## interstitial H near the interface of pseudomorphic Si on Si0.75Ge0.25(001), 4.1 Å into Si from interface 1, 2 Si bonds at q = +1, 1 Si bonds at q = -1
DFT-r2SCAN results
remark: one site in one model; the same calculation in HSE06 missed its lab check
+1/-1 CTL relative to the Si₀.₇₅Ge₀.₂₅ VBM: 0.37 eV

## P on Si's site with added H near the interface of HfO2/SiO2 on Si0.75Ge0.25(001) strained to Si, 7.3 Å into the Si0.75Ge0.25 from interface 1, the upper (001) face of Si0.75Ge0.25 against SiO2
HISS results
remark: one site in one model; a metastable level in HSE06; the passivant doesn't stay bonded at the defect; its depth differs with its charge; the same calculation in HSE06 missed its lab check
+1/0 CTL relative to the Si₀.₇₅Ge₀.₂₅ VBM: 0.15 eV

## a Si vacancy near the interface of SiO2 on Si0.75Ge0.25(110) strained to Si, 8.7 Å into the Si0.75Ge0.25 from interface 1, at a site bonded to 3 Ge + 1 Si
TASK results
remark: one site in one model; one charge is only metastable; not converged with the cell's size; the same calculation in HSE06 missed its lab check
+2/+1 CTL relative to the Si₀.₇₅Ge₀.₂₅ VBM: -0.55 eV
+1/0 CTL relative to the Si₀.₇₅Ge₀.₂₅ VBM: -0.35 eV